amorphous SiO2 with 4.1 OH per nm², etch step (*O)3SiF + FNO(g) → (*O)2SiF2 + *ONO (FNO breaking the Si-O back bond), at the Si that starts bonded to F at 1.58, O at 1.60, O at 1.61 and O at 1.63 Å, whose 1.60 Å bond breaks, 1.45 nm² cell by rev-vdW-DF2//r2SCAN+rVV10 (remark: r2SCAN+rVV10 missed its lab check on barriers; a lower path may exist; one patch of a glass that a learned potential made; one site of one small amorphous model; the reference surface relaxed to a lower form; the surface is metastable, as it has a lower form) => activation barrier (from the adsorbed state) 0.53 eV, transition-state energy (relative to the separated reactants) 0.09 eV, reverse barrier 0.07 eV, overall barrier (largest rise from any state to a later one) 0.53 eV
clean (110) surface of molybdenum, reaction BuNH2 → C4H10N* + H* (by C-H scission; BuNH2 = butylamine), 1.12 nm² of surface per supercell by rev-vdW-DF2//r2SCAN+rVV10 (remark: r2SCAN+rVV10 missed its lab check on barriers) => activation barrier (from the adsorbed state) 0.61 eV, transition-state energy (relative to the separated reactants) -0.89 eV
otherwise H-covered Si(001)-2×1, reaction GeH4(g) → GeH3* + H* (dissociative adsorption; GeH3 goes to the Ge atom and H to the Si atom) at the two atoms of one dimer (bare Si and bare Ge), 2.36 nm² cell by ωB97M-V//r2SCAN+rVV10 (remark: r2SCAN+rVV10 missed its lab check on barriers) => activation barrier (from the adsorbed state) 0.51 eV, transition-state energy (relative to the separated reactants) 0.07 eV, reverse barrier 2.45 eV
OH-terminated a-WO3 (4.1 OH/nm²) as a model for tungsten native oxide, reaction O-H* + MoOCl4 → O-MoCl4(OH)*, 1.46 nm² of surface per supercell by HSE06-D3(BJ)//r2SCAN+rVV10 (remark: r2SCAN+rVV10 missed its lab check on barriers; one patch of a glass that a learned potential made; other bonds change too; the saddle may be that of another motion) => activation barrier (from the adsorbed state) 1.00 eV, transition-state energy (relative to the separated reactants) -0.12 eV
amorphous La2Si2O7, reaction Si-O + H2O → Si-OH + H-O of one molecule with one Si-O bond, at the bond with the lowest transition state found by PBE0-D3(BJ) on r2SCAN+rVV10 geometries (remark: barely checked against measurements; a learned potential made the glass; probably about 0.2 eV too low, to judge by coupled cluster on molecules; the search is unsure in glasses with a metal; the attacked bond doesn't fully break; includes the molecule's move from another atom, where it may react more easily) => activation barrier (from the molecule's lowest state beside the bond) 0.55 eV
Si(111) whose top-layer Si atoms each carry one H, etch step (*Si)SiH3 + HCl(g) → *SiH + SiH3Cl(g) (HCl breaking the last Si-Si back bond), periodic surface cell, 1.15 nm² in area by rev-vdW-DF2//r2SCAN+rVV10 (remark: r2SCAN+rVV10 missed its lab check on barriers) => activation barrier (from the adsorbed state) 1.31 eV, transition-state energy (relative to the separated reactants) 1.18 eV, reverse barrier (from the adsorbed products) 1.89 eV, overall barrier (largest rise from any state to a later one, desorption included) 1.31 eV
(01-12) InF3, ligand transfer F* + Si(CH3)4 → CH3* + SiF(CH3)3, which hands CH3 to a top In atom (originally bonded to 6 F), periodic surface cell, 1.17 nm² in area by HSE06-D3(BJ)//r2SCAN+rVV10 (remark: r2SCAN+rVV10 missed its lab check on barriers; a lower path may exist) => activation barrier (from the adsorbed state) 0.89 eV, transition-state energy (relative to the separated reactants) 0.45 eV, reverse barrier (from the adsorbed products) 1.53 eV, overall barrier (largest rise from any state to a later one, desorption included) 0.98 eV
amorphous Al2O3 film surface with an areal OH density of 7.2/nm², reaction C2H3O2* + H* → AcOH at a full inhibitor layer of acetic acid (bound by AcOH + OH* → C2H3O2* + H2O; 5.4 per nm²), 1.11 nm² of surface per supercell by r2SCAN+rVV10 (remark: this method missed its lab check on layers' densities and losses; an unconfirmed saddle; one patch of a glass that a learned potential made; the slab has a lower form) => activation barrier 1.75 eV
clean (0001) surface of ruthenium, reaction SiMe2Cl2 → SiC2H6* + Cl* + Cl* (SiMe2Cl2 = dichlorodimethylsilane), 1.01 nm² of surface per supercell by optB88-vdW//r2SCAN+rVV10 (remark: r2SCAN+rVV10 missed its lab check on barriers) => activation barrier (from the adsorbed state) 0.51 eV, transition-state energy (relative to the separated reactants) -0.21 eV
fluorinated bixbyite Y2O3(111), with 3.1 bridging F per nm², etch step *YF2 + *O + HF(g) + H2O(g) → *YF2-F + *O-H + H2O(g) (HF splitting its H-F bond over YF2 and O, with H2O as the proton's relay), 1.94 nm² cell by r2SCAN+rVV10 (remark: not checked against measurements; no saddle was found; the barrier from the intact adsorbed state is unknown) => activation barrier (from the start of the path) 0.00 eV, overall barrier (largest rise from any state to a later one, desorption included) 1.15 eV
chlorinated monoclinic HfO2(-111), with 9.2 Cl per nm², ligand transfer Cl* + Hhfac → hfac* + HCl, which hands hfac to a top Hf atom (originally bonded to 4 O and 3 Cl), 1.31 nm² cell by HSE06-D3(BJ)//r2SCAN+rVV10 (remark: r2SCAN+rVV10 missed its lab check on barriers; a lower path may exist; includes the strain of a crowded layer; the saddle may be that of another motion) => activation barrier (from the adsorbed state) 1.42 eV, transition-state energy (relative to the separated reactants) 0.89 eV, overall barrier (largest rise from any state to a later one, desorption included) 1.42 eV
4H-polytype SiC(0001) covered by H, reaction SiH3(g) + H* → SiH4(g) (abstraction by a radical) at a surface Si atom, slab model with a 0.98 nm² lateral cell by HSE06-D3(BJ)//r2SCAN+rVV10 with a ωB97M-V cluster correction (remark: r2SCAN+rVV10 missed its lab check on barriers; a barrierless path may exist) => activation barrier (from the adsorbed state) 0.31 eV, transition-state energy (relative to the separated reactants) 0.10 eV, reverse barrier (from the adsorbed products) 0.24 eV, overall barrier (largest rise from any state to a later one, desorption included) 0.31 eV
β-Si3N4(0001) with 6.0 OH and 6.0 NH per nm², etch step (*N)2(*NH)SiF + HF(g) → (*N)2SiF2···*NH2 (HF adding across the Si-N back bond (to *NH)), 1.50 nm² cell by rev-vdW-DF2//r2SCAN+rVV10 (remark: r2SCAN+rVV10 missed its lab check on barriers; the surface is metastable, as it has a lower form) => activation barrier (from the adsorbed state) 1.07 eV, transition-state energy (relative to the separated reactants) 0.69 eV, reverse barrier 0.38 eV
adsorbate-free Si(001)-(2×1) strained biaxially by −1.5% in the surface plane, reaction Sn (second layer) + Si (top layer) → Sn (top layer) + Si (second layer) (direct exchange between the top two layers; the two bonded atoms swap places directly, with no adatom or vacancy to help), slab model with a 2.29 nm² lateral cell by r2SCAN+rVV10 (remark: not checked against measurements; a bare dimer is flat rather than buckled in some state; a spin crossing wasn't calculated; a structure isn't fully relaxed; its electronic state is in doubt) => activation barrier 0.93 eV, reverse barrier (from an intermediate) 1.43 eV, overall barrier (largest rise from any state to a later one) 0.93 eV
H-terminated Ge(001)-(2×1) except at the reaction site, reaction SiH2Cl2(g) → SiH2Cl* + Cl* (dissociative adsorption; SiH2Cl goes to the Ge atom and Cl to the Sn atom) at the two atoms of one dimer (bare Ge and bare Sn), slab model with a 2.56 nm² lateral cell by RPBE//r2SCAN+rVV10 (remark: r2SCAN+rVV10 missed its lab check on barriers; a barrierless path may exist) => activation barrier (from the adsorbed state) 0.39 eV, transition-state energy (relative to the separated reactants) 0.79 eV, reverse barrier 1.39 eV, overall barrier (largest rise from any state to a later one) 0.79 eV
otherwise H-covered Si0.75Ge0.25(001)-2×1, strained to the lattice of Si (−1.0%), reaction Ge2H6(g) → GeH3* + GeH3* (dissociative adsorption; GeH3 goes to the Ge atom and GeH3 to the Si atom) at the two atoms of one dimer (bare Si and bare Ge), 2.36 nm² cell by r2SCAN+rVV10 (remark: this method missed its lab check on barriers; one random arrangement of the alloy) => activation barrier (from the adsorbed state) 0.81 eV, transition-state energy (relative to the separated reactants) 0.22 eV, overall barrier (largest rise from any state to a later one) 0.81 eV
clean Si(001)-2×1, reaction SiH3CH3(g) → SiH2CH3* + H* (dissociative adsorption; SiH2CH3 goes to the Sb atom and H to the Si atom) at the two atoms of one dimer (bare Si and bare Sb), 2.36 nm² cell by rev-vdW-DF2//r2SCAN+rVV10 (remark: r2SCAN+rVV10 missed its lab check on barriers) => activation barrier (from the adsorbed state) 0.70 eV, transition-state energy (relative to the separated reactants) 0.26 eV, reverse barrier 1.07 eV, overall barrier (largest rise from any state to a later one) 0.70 eV
TiN(100) surface without adsorbates, reaction MoF6 → MoF5* + F* (dissociative adsorption), slab model with a 1.16 nm² lateral cell by rev-vdW-DF2//r2SCAN+rVV10 (remark: r2SCAN+rVV10 missed its lab check on barriers; a higher saddle may lie on the way; a structure isn't fully relaxed; its electronic state is in doubt; the path was followed in a higher electronic state) => activation barrier (from the adsorbed state) 0.36 eV, transition-state energy (relative to the separated reactants) -3.61 eV, reverse barrier 2.14 eV
AlOF in amorphous form, ligand transfer F* + Si(CH3)4 → CH3* + SiF(CH3)3, which hands CH3 to a top Al atom (originally bonded to 4 F and 2 O), periodic surface cell, 1.39 nm² in area by RPBE//r2SCAN+rVV10 (remark: r2SCAN+rVV10 missed its lab check on barriers; one site of one small amorphous model; the starting site has a lower form) => activation barrier (from the adsorbed state) 2.30 eV, transition-state energy (relative to the separated reactants) 2.64 eV, reverse barrier (from the adsorbed products) 0.75 eV, overall barrier (largest rise from any state to a later one, desorption included) 2.64 eV
hydroxylated m-ZrO2(-111), bridging OH coverage 4.5 nm⁻², reaction C4H10O3P* + H2 → BuPO3H2 + H* at a full inhibitor layer of butylphosphonic acid (bound by BuPO3H2 + OH* → PC4H10O3* + H2O; 4.5 per nm²), 1.33 nm² of surface per supercell by optB88-vdW//r2SCAN+rVV10 (remark: r2SCAN+rVV10 missed its lab check on layers' densities and losses; an unconfirmed saddle; the reference surface relaxed to a lower form; the saddle may be that of another motion) => activation barrier (from the adsorbed state) 2.79 eV, transition-state energy (relative to the separated reactants) 2.69 eV
Re(0001) with 3.8 F per nm² on its terrace, etch step *ReO3 + *F → ReO3F(g) (the Re is an adatom, and takes F from the terrace), 1.05 nm² cell by r2SCAN+rVV10 (remark: not checked against measurements; a higher saddle may lie on the way; the products lie above the transition state; the saddle covers only part of the step) => activation barrier 0.56 eV, overall barrier (largest rise from any state to a later one, desorption included) 3.62 eV
uncovered Rh(111) surface, reaction N2H4 → NHNH2* + H* (dissociative adsorption), slab model with a 0.99 nm² lateral cell by rev-vdW-DF2//r2SCAN+rVV10 (remark: r2SCAN+rVV10 missed its lab check on barriers; its electronic state is in doubt; r2SCAN+rVV10's magnetism here may be an artefact) => activation barrier (from the adsorbed state) 0.84 eV, transition-state energy (relative to the separated reactants) -0.71 eV, reverse barrier 0.75 eV
a-SiCN:H with 21 at.% H (modeled as Si46N32C26H28), reaction Si-N + H2O → Si-OH + H-N of one molecule with one Si-N bond, one bond chosen as representative, 1.79 Å long, coordination 4 N at the attacked Si and 3 Si at the leaving N, angles to the bond at that N 115° and 124° by PBE0-D3(BJ) on r2SCAN+rVV10 geometries (remark: barely checked against measurements; the glass is a bond-switching model; other bonds change too; this glass's gap and easiest reactions may be those of defects; probably about 0.2 eV too low, to judge by coupled cluster on molecules; includes the molecule's move from another atom, where it may react more easily) => activation barrier (from the molecule's lowest state beside the bond) 1.52 eV
hydroxylated MgO(111), with 13.1 bridging OH per nm², reaction O-H* + InMe3 → O-InMe2* + CH4 (first ligand exchange), simulation box cross-sectional area: 0.91 nm2 by RPBE//r2SCAN+rVV10 (remark: r2SCAN+rVV10 missed its lab check on barriers) => activation barrier (from the adsorbed state) 1.03 eV, transition-state energy (relative to the separated reactants) 1.10 eV, reverse barrier (from the adsorbed products) 1.52 eV, overall barrier (largest rise from any state to a later one, desorption included) 1.10 eV